{"compound": "film of cubic Si(110) on cubic RuSi(110)", "method": "r²SCAN+rVV10", "work of interfacial separation [J m-2]": 3.18, "shortest interfacial contact distance [Å]": 2.37, "dipole-induced potential shift at the interface [eV]": -0.225}
{"compound": "film of hexagonal NbN(10-10) on monoclinic TiS3(001)", "method": "r²SCAN+rVV10", "remark": "this method failed a lab check: work of separation", "work of interfacial separation [J m-2]": 0.407}
{"compound": "film of tetragonal NbGa3(001) on cubic Rh(100), lattice match 2", "method": "r²SCAN+rVV10", "work of interfacial separation [J m-2]": 4.51, "shortest interfacial contact distance [Å]": 2.39, "work function of NbGa3 minus that of Rh [eV]": -0.503}
{"compound": "Fm-3m TaC(100) on Pm-3m TmIn3(100)", "method": "r²SCAN+rVV10", "work of interfacial separation [J m-2]": 2.34, "shortest interfacial contact distance [Å]": 2.43, "work function of TaC minus that of TmIn3 [eV]": 0.0615}
{"compound": "film of trigonal Se(10-10) on cubic BP(110)", "method": "r²SCAN+rVV10", "work of interfacial separation [J m-2]": 1.01, "shortest interfacial contact distance [Å]": 2.08, "dipole-induced potential shift at the interface [eV]": 0.0926}
{"compound": "film of cubic Au(111) on cubic SrCl2(111)", "method": "r²SCAN+rVV10", "remark": "this method failed a lab check: work of separation", "work of interfacial separation [J m-2]": 0.382}
{"compound": "film of cubic ZrRh3(111) on tetragonal CoPt(101), lattice match 2", "method": "r²SCAN+rVV10", "work of interfacial separation [J m-2]": 4.66, "shortest interfacial contact distance [Å]": 2.61, "work function of ZrRh3 minus that of CoPt [eV]": -0.478}
{"compound": "film of cubic SrTiO3(100) on orthorhombic RuP2(101)", "method": "r²SCAN+rVV10", "work of interfacial separation [J m-2]": 1.42, "shortest interfacial contact distance [Å]": 1.67, "dipole-induced potential shift at the interface [eV]": -0.798}
{"compound": "film of cubic Co(110) on cubic FeCo(110)", "method": "r²SCAN+rVV10", "work of interfacial separation [J m-2]": 4.44, "shortest interfacial contact distance [Å]": 2.32, "work function of Co minus that of FeCo [eV]": -0.381}
{"compound": "film of orthorhombic Sb2Se3(101) on cubic CaSe(100), lattice match 2", "method": "r²SCAN+rVV10", "work of interfacial separation [J m-2]": 0.373, "shortest interfacial contact distance [Å]": 3.04, "dipole-induced potential shift at the interface [eV]": 0.435}
{"compound": "I-42d MgGeAs2(110) on I-42d AgAlSe2(110)", "method": "r²SCAN+rVV10", "work of interfacial separation [J m-2]": 1.30, "shortest interfacial contact distance [Å]": 2.41, "dipole-induced potential shift at the interface [eV]": -0.229}
{"compound": "film of tetragonal TiSb2(112) on monoclinic Nb2O5(100)", "method": "r²SCAN+rVV10", "remark": "this method failed a lab check: work of separation", "work of interfacial separation [J m-2]": 1.02}
{"compound": "film of orthorhombic Pt2Ge3(100) on monoclinic Ni3Sn4(20-1)", "method": "r²SCAN+rVV10", "work of interfacial separation [J m-2]": 2.29, "shortest interfacial contact distance [Å]": 2.35, "work function of Pt2Ge3 minus that of Ni3Sn4 [eV]": 0.156}
{"compound": "P21/c La2Si2O7(001) on P63mc CdBr2(0001) [4H polytype]", "method": "r²SCAN+rVV10", "work of interfacial separation [J m-2]": 0.351, "shortest interfacial contact distance [Å]": 2.14, "dipole-induced potential shift at the interface [eV]": -0.323}
{"compound": "film of trigonal Se(10-10) on tetragonal CuGaS2(101)", "method": "r²SCAN+rVV10", "work of interfacial separation [J m-2]": 0.425, "shortest interfacial contact distance [Å]": 2.36, "dipole-induced potential shift at the interface [eV]": -0.391}
{"compound": "film of cubic BN(100) on tetragonal Rb2HgO2(001)", "method": "r²SCAN+rVV10", "work of interfacial separation [J m-2]": 0.710, "shortest interfacial contact distance [Å]": 1.40, "dipole-induced potential shift at the interface [eV]": 3.32}